Calculated properties

Task: estimate the optPBE-vdW result for PbGa₂ZnN₄ (space group Pmm2).
Answer: volume 14 Å³ per atom

Task: estimate the DFT (r2SCAN) result for Ti₂CN (space group P3̄m1).
Answer: electrical resistivity at 300 K 26 μΩ·cm

Q: What does DD-r2SCANH give for ordered In₀.₂₅Al₀.₇₅As (space group P4̄3m) (+0.8% [001] uniaxial strain)?
A: The calculated bandgap is 2.3 eV.

Task: estimate the vdW-DF3-opt2 result for Ru₃WTi₄ (space group P4/mmm) (lattice parameters set to Ti₄WCo₃ values) (remark: doubtful).
Answer: N(E) within ~0.2 eV of E_F 0.560 states/eV per atom

Q: What does DFT (PBEsol) give for CdCu₂I₄ (space group P4̄2m) (remark: doubtful)?
A: The average high-frequency dielectric constant is 5.928 and the direction-averaged n(0) is 2.435.

Q: What does r2SCAN+D4 give for BSiPN₄ (space group R3) (biaxially strained by +4.5% in the (101̄0) plane)?
A: The ΔE vs. the undeformed cell is 68.11 meV per atom and the mean in-plane stress (negative in compression) is 19.68 GPa.

Task: estimate the DFT (r2SCAN) result for AlMoFe (space group P3̄m1) (remark: not the ground state).
Answer: mass density 7.164 g cm⁻³, average nearest-neighbour interatomic distance 2.555 angstrom, lattice constant a 4.213 angstrom, unit cell dimension c 5.392 angstrom, average distance between Fe and its 14 nearest neighbours 2.800 angstrom and average distance between Mo and its 14 nearest neighbours 2.811 angstrom

Task: estimate the PET-OMAD-S (machine-learned potential) result for AlAsTe₂ (space group R3m).
Answer: volume 25 Å³ per atom

Q: What does DFT (r2SCAN) give for HfWO4 (space group Cmmm)?
A: The lattice constant a is 6.767 angstrom, the cell length b is 6.928 angstrom, the unit cell dimension c is 3.058 angstrom, the mass density is 9.875 g cm⁻³ and the average nearest-neighbour interatomic distance is 2.027 angstrom.

Q: What does DFT (PBEsol) give for CdMg₅O₆ (space group P4/mmm)?
A: The E_f is -2.5 eV atom⁻¹.

Q: What does vdW-DF2 give for Mo₃V (space group Fm3̄m)?
A: The E_f is -0.1 eV atom⁻¹.

Q: What does DFT (PBEsol) give for MnCu2Al (space group Fm-3m) (on the lattice of MnNi2Al)?
A: The N(E) within ~0.2 eV of E_F is 0.353 states/eV per atom, the average v_F is 6.997 10⁵ m/s, the spin polarisation of the electronic states near the Fermi level is -5.51 % and the maximum local spin moment is 3.169 μ_B.
When unstrained MnCu2Al (Heusler, Fm-3m) is measured, the ordered moment is 4 μB (for Mn).

Task: estimate the DFT (PBEsol) result for RbYRuH6 (space group F-43m).
Answer: E_f -0.4 eV atom⁻¹

Q: What does DFT (PBEsol) give for PdRu7Si4 (space group I-42m) (on the lattice of PdPt7Si4)?
A: The average nearest-neighbour interatomic distance is 2.446 angstrom and the average Ru-site bond length (first coordination sphere) is 2.673 angstrom.

Task: estimate the rVV10 result for IrMoGe (space group Imma).
Answer: N(E) within ~0.2 eV of E_F 0.582 states/eV per atom

Q: What does rev-vdW-DF2 give for MgTiF6 (space group C2/m)?
A: The volume is 14 Å³ per atom.

Q: What does DFT (r2SCAN) give for Ga₂InAsSb₂ (space group I4̄m2)?
A: The softest optical mode frequency at q = 0 (negative if unstable) is 41.15 cm-1, the lattice thermal conductivity (κ_xx + κ_yy + κ_zz)/3 at 300 K is 11.13 W/m-K, the phonon thermal conductivity κ_ph in the plane normal to c at 300 K is 12.34 W/m-K and the orientation-averaged phonon thermal conductivity at 300 K for isotopically pure material is 11.25 W/m-K.

Q: What does revTPSS give for Sc2TaNbGe2 (space group P-4m2)?
A: The E_f is -0.7 eV atom⁻¹.

Task: estimate the DFT (r2SCAN) result for SnSi4C5 (space group Imm2).
Answer: E_f -0.1 eV atom⁻¹

Task: estimate the DFT (r2SCAN) result for Pt₈Hf (space group I4/mmm).
Answer: E_f -0.6 eV atom⁻¹

Q: What does DFT (PBEsol) give for MgSn2Te3 (space group P-3m1)?
A: The volume is 29 Å³ per atom.

Task: estimate the hybrid DFT (HSE06) result for GaInNAs (space group Pm).
Answer: N(E) within ~0.2 eV of E_F 0.122 states/eV per atom

Task: estimate the hybrid DFT (HSE06) result for MgSiO3 (space group R3c).
Answer: electron effective mass m* 0.43 m_e

Q: What does SCAN0 give for ZnNa₂SiS₂Se₂ (space group Fmm2)?
A: The calculated bandgap is 3.0 eV.